Simulation summary

Crystal; Symmetry; System; Theory; Remark; Result
Zn2CuP2O8; P-1; -; PBEsol+U; -; magnetization M 0.1 μ_B/atom
titanium platinum oxide (TiPtO4); Imm2; -; r²SCAN; doubtful: it includes the strain energy of another functional's geometry; energy relative to the ordered P2/m structure 7.585 meV/atom
intermetallic Ni5Cu7; P3m1; -; MACE-MPA-0 (machine-learned potential); -; V/N 12 A^3/atom
xenon (Xe); Im-3m; at 4 GPa; r²SCAN+D3(BJ); -; V/N 43 A^3/atom
rhombohedral BiAlO3; R3c; +2% biaxial strain in the (10-10) plane; r²SCAN; -; "strain energy per atom 6.064 meV/atom; mean in-plane stress σ∥ (positive = tensile) 4.434 GPa"
vanadium molybdenum sulfide (VMo2S4); C2/m; +1.2% uniaxial strain along [001]; PBEsol; -; "DOS within ~0.2 eV of EF 0.547 states/eV per atom; spin polarisation in the vicinity of the Fermi level -10.10 %; max. atomic spin moment ms 1.276 Bohr magnetons; strain energy per atom 1.185 meV/atom; axial stress under uniaxial loading (tensile positive) 2.234 GPa"
intermetallic Ag12AuIn3; P4/mmm; -; LDA; -; DOS within ~0.4 eV of EF 0.309 states/eV per atom
intermetallic RuNi5; Amm2; +3.6% biaxial strain in the (010) plane; HSE06; -; calculated E_gap 0.0 eV
K2Fr4ICl5; P-3m1; at 4 GPa; HSEsol; -; calculated lowest direct bandgap 4.327 eV
zirconium ruthenium platinum silicide (Zr2RuPt3Si4); P-4m2; at 20 GPa; PBEsol; -; V/N 15 A^3/atom
uranium rhenium oxide (U3ReO12); Im-3m; -; PBEsol+U; -; V/N 17 A^3/atom
PtN2; Pa-3; +0.5% uniaxial strain along [001]; PBEsol; doubtful; orientationally averaged effective hole mass (harmonic average) 0.266 m_0
tantalum platinum selenide (TaPtSe4); P2/m; -; PBEsol; doubtful: it includes the strain energy of another functional's geometry; enthalpy of formation -0.5 eV per atom
cesium potassium terbium chloride (Cs2KTbCl6); P4/mmm; P4/mmm order with 67% unlike pairs; PBEsol+SOC; -; "max. atomic spin moment ms 5.711 Bohr magnetons; maximum absolute site-resolved orbital moment m_orb 1.314 Bohr magnetons; energy relative to the ordered Fm-3m structure 48.50 meV/atom"
intermetallic CrCu7; Fm-3m; -; vdW-DF2; doubtful: it includes the strain energy of another functional's geometry; enthalpy of formation 0.2 eV per atom
AlB3N2P2; Pmm2; -; PBEsol; -; "lattice parameter along the a axis 2.714 Å; cell length b 3.431 Å; lattice parameter c 10.03 Å; crystal density 2.655 g/cc; mean nearest-neighbor separation 1.658 Å"
silver sodium vanadium selenide (AgNa2VSe4); I-42m; -; PET-OMat-S+D3(BJ) (machine-learned potential); -; frequency of the lowest Γ-point optical mode (negative values denote imaginary frequencies) -68.85 1/cm
NbMo2Pt2Si6; Cm; -; PBEsol; -; V/N 14 A^3/atom
Ru3Ni; P63/mmc; at 8 GPa; TASK; -; DOS within ~0.2 eV of EF 1.113 states/eV per atom
intermetallic Sr2AuZn3; Imm2; -; MACE-MPA-0 (machine-learned potential); -; bulk elastic modulus 35 GPa
lanthanum bismuth telluride (La2BiTe); Cmme; +1.5% biaxial strain in the (001) plane, other dimensions held; r²SCAN; -; "mean nearest-neighbor separation 3.309 Å; distance from tellurium to the closest atom in its first coordination shell 3.306 Å; longest Te bond length in the first coordination shell 3.362 Å"
Ni2In-type MnFeGe; P63/mmc; -; r²SCAN; -; magnetization M 1.9 μ_B/atom
K2BaIrO4; I-4m2; -; PBEsol; -; enthalpy of formation -1.6 eV per atom
SnH3Cl; Cmc2_1; -; rev-vdW-DF2; -; orientationally averaged effective hole mass (harmonic average) 1.690 m_0